* TiN(001)/monoclinic HfO2(010)/TiN(001) capacitor, Hf atom (bonded to 7 O at 2.06 to 2.35 Å and 1 N at 2.68 Å; 2.7 Å into the monoclinic HfO2(010) from the electrode's outer plane) in a stack: PBEsol ΔSCF on r2SCAN geometries (remark: atoms' shifts narrowly missed their lab check; one small model of the interface; the stack has a lower, rebuilt form; a final state screened by an electron from the metal, up to 1 eV under the poorly screened one; the oxide's binding energies are probably too high) Hf 4f binding energy relative to gas-phase HfF4 (solid referenced to the Fermi level, gas to the vacuum level) -7.87 eV
* amorphous InGaZnO4 quenched at 270 K/ps, In atom (bonded to 6 O; 3.56 Å from the defect) at an O vacancy (charge 0; the missing O was bonded to 2 In and 1 Ga; nearest metals Ga at 1.1 Å, In at 2.0 Å, In at 3.0 Å, Zn at 3.2 Å and In at 3.6 Å): r2SCAN (remark: such values missed their lab check, which had only other elements; a learned potential made the glass; includes a lasting rearrangement of the glass) ¹¹⁵In NQCC (C_Q) -126 MHz, EFG asymmetry parameter η 0.36
* diamond cubic Si (Fd-3m), Cl on Si's site, charge +1, no free-carrier scattering: r2SCAN + T-matrix and Boltzmann transport (remark: this method missed its lab check on dopants that give free carriers; rough, as its electronic state depends on the k-points; rough, as an atom is too loosely held to be harmonic; its structure depends on the supercell's size) threshold defect concentration (10% decrease in lattice thermal conductivity κ_lat, 300 K) 1.9e+18 per cm³, threshold defect concentration (50% decrease in lattice thermal conductivity κ_lat, 300 K) 4e+19 per cm³
* gas-phase dissociation SiHMe2Cl⁺ → SiMe2Cl + H⁺: ωB97M-V//ωB97X-D3(BJ) (remark: not checked against measurements) fragmentation energy at 0 K 7.38 eV
* non-resonant production of the fragment ion pair Mn⁺ + O2CH⁻ by electron impact on gaseous Mn(O2CH): r2SCAN-D4//ωB97X-D3(BJ) (remark: not checked against measurements) 0 K thermochemical limit for the reaction 7.79 eV
* gaseous CoOBr2, name: dibromooxocobalt: binary-encounter-Bethe (BEB) theory on Hartree-Fock orbitals with an ωB97M-V threshold (remark: not checked against measurements; its ionization threshold is unsure; Hartree-Fock's electronic state may differ from DFT's) total cross section for ionization by electron impact at 12 eV 0.105 Å², total cross section for ionization by electron impact at 15 eV 1.58 Å², total cross section for ionization by electron impact at 20 eV 4.20 Å², total cross section for ionization by electron impact at 30 eV 7.55 Å², total cross section for ionization by electron impact at 50 eV 10.3 Å², total cross section for ionization by electron impact at 70 eV 10.8 Å²
* F_O in amorphous In-Ga-Zn-O (In:Ga:Zn = 1:3:6), O site with Ga–O = 1.82 Å and Zn–O = 1.87, 1.94 Å before defect formation: r2SCAN (remark: a learned potential made the glass; not checked against measurements; one site in one model; in a larger cell the conduction band may take its electrons) (1+/1-) thermodynamic transition level below the conduction band edge -0.85 eV
* Cu3SbSe4 (#121), r2SCAN-optimized geometry: r2SCAN with spin–orbit coupling Fermi velocity averaged over the Fermi surface 3.40 ×10⁵ m/s
* reaction Ir(C2H4)2Cp(g) + 41/4 O2(g) → Ir(s) + 9 CO2(g) + 4 H2(g) + 5/2 H2O(g): rev-vdW-DF2 (remark: this method missed its lab check, putting depositions too far uphill) reaction energy from total electronic energies -42.66 eV, ΔG at 200 °C with each gas at 1 bar -45.27 eV, ΔG at 300 °C with each gas at 1 bar -45.73 eV, ΔG at 400 °C with each gas at 1 bar -46.21 eV
* N on O's site in amorphous In-Ga-Zn oxide (In:Ga:Zn = 2:3:1), at an O site originally bonded to Ga at 1.88 Å, Ga at 2.02 Å, Zn at 2.12 Å, In at 2.22 Å: r2SCAN (remark: a learned potential made the glass; not checked against measurements, and a related check on crystals missed; a single hole may be bound too weakly; one site in one model) (1+/0) thermodynamic transition level below the conduction band edge 1.21 eV, (0/1-) thermodynamic transition level below the conduction band edge 1.05 eV, (1+/0) thermodynamic transition level above the valence band edge 0.39 eV, (0/1-) thermodynamic transition level above the valence band edge 0.54 eV
* bare Mo(110), reaction Ru(tmm)(CO)3 → C7H5O3Ru* + H* (by C-H scission; Ru(tmm)(CO)3 = tricarbonyl(trimethylenemethane)ruthenium) at a full inhibitor layer of bis(dimethylamino)dimethylsilane (bound by SiMe2(NMe2)2 → SiC6H17N2* + ½ H2; 2.0 per nm²), 1.54 nm² cell: r2SCAN+rVV10 (remark: an unconfirmed saddle; the inhibitors move aside, over an unknown barrier) transition-state C–H distance (reacting atoms) 1.58 Å, transition-state H–Mo distance (reacting atoms) 1.85 Å, transition-state C–Mo distance (reacting atoms) 3.05 Å
* gas-phase dissociation InCl(OtBu) → In(OtBu) + Cl: r2SCAN-D4//ωB97X-D3(BJ) (remark: not checked against measurements) BDE(0 K) 2.28 eV
* cyclo-C(CHC)CH(O)CHCCHCH adsorbed on Ru(10-11): rev-vdW-DF2 Bader charge on the adsorbate (net) -1.58 e, adsorption-induced work function change at a coverage of one adsorbate per 0.93 nm² -0.61 eV, highest harmonic wavenumber of the adsorbate 3014 cm-1
* second transition state in the aqueous cleavage of the Si-F bond of Si(OSiH3)(OH)2-F (a cluster model of fluorinated SiO2) by water (helped by HF), 3 further explicit waters, etchant at 1 mol/L, associative path; at this point: Si-F breaks and H transfer: B3LYP-D4/C-PCM silicon–fluorine separation along the bond to the leaving group 2.169 Å, imaginary frequency magnitude 143 cm-1
* gaseous GaH(OtBu), name: (tert-butoxo)hydridogallium: binary-encounter-Bethe (BEB) theory on Hartree-Fock orbitals with an ωB97M-V threshold (remark: not checked against measurements) total electron ionization (EI) cross-section maximum 15.2 Å², electron energy E_max at peak ionization cross section 78 eV
* tantalum silicide TaSi2 (#180), nickel on the tantalum sublattice at the (0001) stacking fault, R = 1/6[2-1-10]: PBEsol on r2SCAN geometries (remark: not checked against measurements; a lower structure may be missing) ΔE_seg (site adjacent to the fault plane, nearest position, negative = segregation favored) 0.360 eV, minimum segregation energy among sites near the fault, negative if attractive -0.194 eV